Computed values

Σ37 (610)[001] symmetric tilt grain boundary in diamond-cubic Ge
functional: DFT (r2SCAN)
remark: may depend on the cell's size
shortest Ge–Ge interatomic distance: 2.40 Å